Calculated properties

Task: estimate the HSE12s result for a (101)-oriented film of In3Sr2Ba (around 8 Å thick, {310} surface in the parent cubic setting, substitutional Tl on the outermost In sites).
Answer: DOS near E_F (about ±0.2 eV) 0.578 states/eV per atom

Q: What does DFT-HSE06 give for hexagonal PtSrAs (space group P-6m2, no. 187)?
A: The DOS near E_F (about ±0.2 eV) is 0.385 states/eV per atom and the average electron speed at the Fermi level is 7.496 10⁵ m/s.

Task: estimate the DFT (LDA) result for trigonal Nb2ZrCN2 (space group P-3m1, no. 164).
Answer: DOS near E_F (about ±0.2 eV) 0.406 states/eV per atom

Q: What does BEEF-vdW give for Ti2Ir3Sn2 (space group R3m)?
A: The DOS near E_F (about ±0.2 eV) is 1.086 states/eV per atom.

Task: estimate the DFT-r2SCAN result for tetragonal Fe2ErSi2 (space group I4/mmm, no. 139).
Answer: DOS near E_F (about ±0.2 eV) 0.760 states/eV per atom, spin polarization near the Fermi level -57.43 % and largest single-site spin moment (m_max) 2.890 μB

Task: estimate the HSE12 result for Ta2Nb2CN3 (space group P-3m1).
Answer: DOS near E_F (about ±0.2 eV) 0.282 states/eV per atom

Q: What does DFT-r2SCAN give for a (001) slab of orthorhombic SnAuSb (space group Pbca, no. 61) (film thickness 6.6 Å)?
A: The DOS near E_F (about ±0.2 eV) is 0.340 states/eV per atom.

Q: What does r2SCAN+rVV10 give for a (010) slab of monoclinic NiVGe (space group P2_1/m, no. 11) (film thickness 10.1 Å)?
A: The DOS near E_F (about ±0.2 eV) is 0.742 states/eV per atom.

Q: What does DFT-HSE06 give for the (010) surface of Zr2Co2Al (space group Immm) (7.8 Å film)?
A: The DOS near E_F (about ±0.2 eV) is 0.470 states/eV per atom.

Task: estimate the rMS-RPBEl result for a (110) slab of tetragonal Pt2Ta (space group I4/mmm, no. 139) (film thickness 11.9 Å).
Answer: DOS near E_F (about ±0.2 eV) 0.492 states/eV per atom

Q: What does DFT (LDA) give for a (110) slab of tetragonal Sn3Te (space group P4/mmm, no. 123) (film thickness 6.1 Å) (remark: doubtful)?
A: The DOS near E_F (about ±0.2 eV) is 0.590 states/eV per atom.

Q: What does DFT-HSE06 give for a (100) slab of monoclinic Pt2GeSi2 (space group P2_1/m, no. 11) (film thickness 11.9 Å)?
A: The DOS near E_F (about ±0.2 eV) is 0.339 states/eV per atom.

Q: What does DFT-r2SCAN give for a (10-10) slab of rhombohedral Ga4NiPd2Ca (space group R-3m, no. 166) (film thickness 6.0 Å)?
A: The DOS near E_F (about ±0.2 eV) is 0.489 states/eV per atom.

Task: estimate the DFT-r2SCAN result for rhombohedral Zr3N2 (space group R-3c, no. 167).
Answer: DOS near E_F (about ±0.2 eV) 0.418 states/eV per atom

Task: estimate the DFT-PBEsol result for a (110) slab of orthorhombic SnTiS3Se (space group Imm2, no. 44) (film thickness 5.0 Å).
Answer: DOS near E_F (about ±0.2 eV) 0.262 states/eV per atom

Task: estimate the r2SCAN+rVV10 result for tetragonal Co2YGe2 (space group P4/nmm, no. 129).
Answer: DOS near E_F (about ±0.2 eV) 0.706 states/eV per atom

Q: What does r2SCAN+D3(BJ) give for a (10-10) slab of hexagonal Zn3PdY3Ge2 (space group P-62m, no. 189) (film thickness 11.8 Å)?
A: The DOS near E_F (about ±0.2 eV) is 0.454 states/eV per atom.

Q: What does DFT-r2SCAN give for a (110) slab of tetragonal CoCrV4 (space group P4/mmm, no. 123) (film thickness 8.2 Å)?
A: The DOS near E_F (about ±0.2 eV) is 1.186 states/eV per atom.

Q: What does DFT-r2SCAN give for a (101)-oriented film of AgSr2 (around 10 Å in thickness)?
A: The DOS near E_F (about ±0.2 eV) is 0.880 states/eV per atom.

Q: What does r2SCAN+D3(BJ) give for a sheet of CoO2 (space group R-3m) (1 layer)?
A: The DOS near E_F (about ±0.2 eV) is 0.639 states/eV per atom, the spin polarization near the Fermi level is -99.97 % and the largest single-site spin moment (m_max) is 0.708 μB.

Task: estimate the DFT-r2SCAN result for the (110) surface of PtHg (space group P4/mmm) (8.4 Å film).
Answer: DOS near E_F (about ±0.2 eV) 0.349 states/eV per atom

Task: estimate the DFT-PBEsol result for a (101) film of RuCo4Al5 (about 11 Å thick ({510} on the underlying cubic axes), with Ge for the outermost Al).
Answer: DOS near E_F (about ±0.2 eV) 0.655 states/eV per atom, spin polarization near the Fermi level -22.31 % and largest single-site spin moment (m_max) 1.419 μB

Q: What does DFT-PBEsol give for tetragonal Ba2O (space group P4/nmm, no. 129)?
A: The DOS near E_F (about ±0.2 eV) is 0.680 states/eV per atom.

Q: What does MS1 give for a (11-20) slab of rhombohedral InAuPdLa (space group R3m, no. 160) (film thickness 9.4 Å)?
A: The DOS near E_F (about ±0.2 eV) is 0.573 states/eV per atom.

Q: What does rVV10 give for a nanosheet of rhombohedral Ti2SbTe2 (space group R-3m, no. 166) (1-layer)?
A: The DOS near E_F (about ±0.2 eV) is 0.736 states/eV per atom.

Task: estimate the DFT-r2SCAN result for a (001)-oriented film of PdRh4 (around 14 Å thick, {110} surface in the parent cubic setting, substitutional Pt on the outermost Rh sites).
Answer: DOS near E_F (about ±0.2 eV) 1.683 states/eV per atom

Q: What does DFT (LDA) give for a (110) slab of tetragonal Al4Cu (space group I4/mmm, no. 139) (film thickness 4.0 Å) (remark: doubtful)?
A: The DOS near E_F (about ±0.2 eV) is 0.533 states/eV per atom.

Task: estimate the MGGAC result for a (10-11) slab of rhombohedral PtIr (space group R-3m, no. 166) (film thickness 9.5 Å).
Answer: DOS near E_F (about ±0.2 eV) 1.262 states/eV per atom

Task: estimate the r2SCAN+SOC result for a (100) slab of monoclinic CuAuSr2 (space group P2_1/m, no. 11) (film thickness 11.5 Å).
Answer: DOS near E_F (about ±0.2 eV) 0.469 states/eV per atom

Q: What does DFT-r2SCAN give for a (100) slab of tetragonal Cu7Ag (space group I4/mmm, no. 139) (film thickness 3.7 Å) (remark: doubtful)?
A: The DOS near E_F (about ±0.2 eV) is 0.182 states/eV per atom.

Task: estimate the HISS result for monoclinic SnAgAu4 (space group C2/m, no. 12).
Answer: DOS near E_F (about ±0.2 eV) 0.206 states/eV per atom

Q: What does DFT-HSE06 give for a (110) slab of tetragonal AlNi2V (space group P4/mmm, no. 123) (film thickness 9.3 Å) (remark: doubtful: the cells may be in different spin or electronic states, so their differences needn't come from the stated change)?
A: The DOS near E_F (about ±0.2 eV) is 0.584 states/eV per atom.